Computed values

| Compound | Space group | Theory | Remark | Energy of mixing from IrO2 and WO2 in the P42/mnm structure [meV/atom] |
|---|---|---|---|---|
| Ir3O8W | Immm | r2SCAN meta-GGA | doubtful: the cell and its end members may not have kept one structure | -41.50 |